According to DFT (PBEsol), the (001) surface of PtAu (P4/nmm) (8.1 Å film) has a near-Fermi-level density of states (DOS, window half-width ≈ 0.2 eV) of 1.147 states/eV per atom.